Simulation summary

tetragonal Pd2OBr2 (I41/amd, #141)
functional: a calculation of effective masses (r²SCAN on HSE06+D3's structure, without spin-orbit coupling)
mean hole mass: 1.07 mₑ
density-of-states mass of the electrons: 3.76 mₑ
electron mass in the lightest direction: 0.72 mₑ
electron mass in the heaviest direction: 2.62 mₑ
electrons' distance to the next band at their edge: 0.88 eV
density-of-states mass of the holes: 1.72 mₑ

trigonal MgMn2Bi2 (P-3m1, #164)
functional: r²SCAN, averaged at 300 K
mean hole mass: 0.48 mₑ

trigonal Th2N2Se (P-3m1, #164)
functional: a calculation of effective masses (r²SCAN on HSE06's structure, without spin-orbit coupling)
mean hole mass: 0.99 mₑ
density-of-states mass of the electrons: 0.59 mₑ
electron mass in the lightest direction: 0.57 mₑ
electron mass in the heaviest direction: 0.73 mₑ
electrons' distance to the next band at their edge: 1.88 eV
density-of-states mass of the holes in r2SCAN: 2.74 mₑ

hexagonal BaAg2Se2 (P63/mmc, #194)
functional: r²SCAN+rVV10, averaged at 300 K
mean hole mass: 0.35 mₑ

orthorhombic ordered InI0.5Br0.5 (Amm2, #38)
functional: r²SCAN+rVV10, averaged at 300 K
mean hole mass: 0.28 mₑ

orthorhombic InSeBr (Pmmn, #59)
functional: r²SCAN+rVV10, averaged at 300 K
mean hole mass: 0.71 mₑ

orthorhombic Li2SiO3 (Cmc21, #36)
functional: a calculation of effective masses (r²SCAN on HSE06's structure, without spin-orbit coupling)
mean hole mass: 2.78 mₑ
density-of-states mass of the electrons: 0.56 mₑ
electron mass in the lightest direction: 0.52 mₑ
electron mass in the heaviest direction: 0.63 mₑ
electrons' distance to the next band at their edge: 3.53 eV
density-of-states mass of the holes: 4.90 mₑ

trigonal Mg2CdAs2 (P-3m1, #164)
functional: r²SCAN+rVV10, averaged at 300 K
mean hole mass: 0.43 mₑ